Calculated properties

When cubic zinc-blende GaN with 16.7% of the cations substituted by Sr and 16.7% by Sn (stress-free, one quasi-random Ga32Sr8Sn8N48 cell) is calculated with r2SCAN+rVV10, the effective coordination number (ECN) of N is 3.4 and the mean interatomic distance from N to its bonded neighbors is 1.993 Å.

We ran r2SCAN on HSE06 geometries on substitutional carbon on the oxygen site complexed with substitutional gallium on the zirconium site in baddeleyite (ZrO₂) (charge +2, spin 1/2, on the O site with 3 Zr at a mean 2.09 Å, about C1 symmetry, nucleus: Zr with 7 O at 2.05 to 2.30 Å, 3.47 Å from the atom with the most spin) (remark: the isotropic part lacks core polarization; in a test radical the isotropic part was over 25% off the all-electron value) and found that its ⁹¹Zr dipolar hyperfine term T (A∥ = a_iso + 2T) is -1.39 MHz.

We ran PBEsol ΔSCF on r2SCAN+rVV10 geometries on a Cl atom (bonded to Ga of the surface) of reacted Cl2 (split into Cl (on N) and Cl (on Ga)) on bare GaN(10-10) (coverage 1.01 per nm²) (remark: not checked against measurements; other products may be lower) and found that its Cl 2p3/2 binding energy shift relative to Cl bonded to Cl in gas-phase Cl₂ is -4.45 eV.

When (CH₃)₃CNH₂ on Mo(110) in the presence of preadsorbed acac (2.3 ligands/nm²) (1.75 nm² cell, acac: acetylacetonate) is calculated with rev-vdW-DF2 (remark: this method missed its lab check on clean surfaces; the layer has a lower arrangement that the search missed; the clean surface's cell may differ in width), the change in adsorption energy relative to the clean surface (positive = weaker binding) is 0.43 eV.